First-principles data

compound; symmetry; system; method; energy of formation [eV per atom]; experiment
calcium ferrite-type NaCrTiO4; -; -; DFT (r2SCAN); -2.8; -
monoclinic Y2Sn3S6; C2/m, no. 12; -; HSE06+D3; -1.3; -
rhombohedral Rb3NaRuBr6; R-3c, no. 167; -; r2SCAN+rVV10; -1.5; -
orthorhombic ZnBeSe2; Pna21, no. 33; -; DFT (r2SCAN); -0.9; -
orthorhombic RbLa2InO5; Pnma, no. 62; -; DFT (r2SCAN); -2.8; -
triclinic NaLa7Ni8O16(O2)8; P-1, no. 2; -; r2SCAN+U; -1.7; -
SiO2; P2/c; -; r2SCAN+rVV10; -3.0; SiO2 (low-quartz, P3121): formation enthalpy = -910.6 kJ/mol (298 K)
PdPtAl2; P4/mmm; -; r2SCAN+rVV10; -0.9; -
cubic La; Fm-3m, no. 225; -; r2SCAN+rVV10; 0.1; -
tetragonal W5Si3; P4/nmm, no. 129; -; DFT (r2SCAN); -0.2; W5Si3 (tetragonal, I4/mcm): formation enthalpy = -134.4 kJ/mol, or -0.1741 eV/atom
monoclinic Mg12Hf11CrB47C; Cm, no. 8; -; DFT (r2SCAN); -0.5; -
Al2SnS4; P43212; -; r2SCAN+rVV10; -1.0; -
tetragonal YSe2; P4/nmm, no. 129; -; DFT (r2SCAN); -1.8; -
MoInB; Cmmm; -; DFT (r2SCAN); -0.3; -
triclinic Ta14S29; P1, no. 1; -; r2SCAN+rVV10; -1.1; -
GaAl2As3; P3m1; -; r2SCAN+rVV10; -0.6; -
trigonal NaScMgB3; P-3m1, no. 164; -; r2SCAN+rVV10; -0.5; -
hexagonal AcPdIn; P-62m, no. 189; -; DFT-PBEsol; -0.8; -
cubic Ca6GeO8; Fm-3m, no. 225; -; DFT (r2SCAN); -3.0; -
MgSnS2; Pnma; -; DFT (r2SCAN); -1.0; -
monoclinic Sb2O3; P21/c, no. 14; -; DFT (r2SCAN); -1.4; Sb2O3 (II, octahedral, Fd-3m): formation enthalpy = -166.6 kcal/mol (298 K)
2H-SnS2; P-3m1, no. 164; -; HSE06+D3; -0.5; formation enthalpy = -40 kcal/mol (berndtite)
Ni23CuSn4Ge2TeSe3; P4mm; -; DFT (r2SCAN); -0.2; -
tetragonal CdIn2GeN4; I-4, no. 82; -; DFT (r2SCAN); -0.1; -
Hf2O(AsO4)2; Cmce; -; DFT (r2SCAN); -2.5; -
tetragonal AlPS4; I-4, no. 82; -; HSE06+D3; -0.7; -
RbK2Rh9In3Sn8; P-6m2; -; r2SCAN+rVV10; -0.4; -
rhombohedral Pb2Zr4N3; R-3m, no. 166; -; r2SCANh; -1.3; -
tetragonal Hf5Os6Ga2; I4/mmm, no. 139; -; DFT-PBEsol; -0.6; -
monoclinic Sr2SnS3; P21/m, no. 11; -; HSE06+D3; -1.8; -
orthorhombic AlIrCl6; Fdd2, no. 43; -; r2SCAN+rVV10; -1.3; -
Hf27Os26Cu; Pm-3m; no spin; DFT (r2SCAN); -0.7; -